First-principles data

PBEsol run on BaCa3Se4 in P4/mmm, (110) surface, 6.1 Å film finished: ionization potential = 4.28 eV
MS-B86bl run on Au7Al5 in C2/m, Tl substituting for Al (12-fold site), 1 in 15 (remark: doubtful: it includes the strain energy of another functional's geometry) finished: substitution energy = 1.86 eV
OFR2 run on NiGe (nickel monogermanide) in P4/nmm, No. 129, (001) facet, 19.2 Å thin film (remark: doubtful: it includes the strain energy of another functional's geometry) finished: surface energy = 1.43 J/m2
PBEsol run on SnGe9Si6 in R3m, No. 160, neutral germanium vacancy (site 7 of 9), 48-atom simulation cell finished: calculated gap between filled and empty levels = 0.000 eV